Computed values

r2SCAN predicts that tetragonal Cu4SiAsSe4 (I-4, tetragonal) has a magnetic moment of 0.00 μB per atom.
r²SCAN, from the elastic constants predicts that monoclinic CoAl5Te3O18 (C2/m, monoclinic) has a longitudinal sound speed of a polycrystal of 8.75 km/s, a shear sound speed of a polycrystal of 5.12 km/s and a Debye temperature from the elastic constants of 785 K.
r2SCAN predicts that orthorhombic SrMgZn2O4 (Pmn21, orthorhombic) has a formation energy of -2.23 eV per atom.
HSE06 gives Y2WO6 (P2/c) a calculated band gap of 4.94 eV.
r²SCAN+rVV10 gives Cs2NiSe16 (P4212) a density of 4.54 g/cm³, an energy above competing phases of 40 meV/atom and a cohesive energy of 2.91 eV/atom.
r2SCAN predicts that tetragonal AgCdZnAlTe4 (I-4, tetragonal) has a density of 5.48 g/cm³, an energy above competing phases of 2 meV/atom and a cohesive energy of 2.76 eV/atom.
r²SCAN+U, with HSE06's ε∞ gives Cu2MnTi2O8 (Pmn21) a highest vibration at Γ, with the longitudinal shift of 767 cm⁻¹ and a static birefringence of 1.71.
r²SCAN+rVV10 predicts that tetragonal Li2BeSnTe4 (I-42m, tetragonal) has a volume of 28.8 Å³ per atom.
r2SCAN gives Zn3GaAl3 (R-3) a bulk modulus of 86 GPa.
HSE06 predicts that tetragonal ZnSi2As2Te2 (P-421m, tetragonal) has a calculated band gap of 1.00 eV.
r2SCAN predicts that the (100) surface of orthorhombic Y2Au6Cd (Fmmm, orthorhombic) has a work function of 3.91 eV.
r²SCAN+rVV10 gives ZnSnSb2 (I-42d) a formation energy of -0.08 eV per atom.